When BaPb3 (space group Pm-3m) is calculated with GGA-PBEsol, the volume is 31.7 Å³ per atom.